Simulation summary

Q: What does RS-DDH give for ordered AlP0.25As0.25Sb0.5 in Cm (ε_[001] = +3%, uniaxial)?
A: The calculated Eg (direct) is 1.528 eV.

Task: estimate the rev-vdW-DF2 result for GePSe in C2/m.
Answer: E_form -0.07 eV/atom

Q: What does DFT (r2SCAN) give for Ta3PtS4Te4 in R3m?
A: The E_form is -0.67 eV/atom.

Task: estimate the DFT-PBEsol result for Ti4C5 in I4/m (on the lattice of Ti4N5).
Answer: average DOS within approximately ±0.2 eV of the Fermi level 0.359 states/eV per atom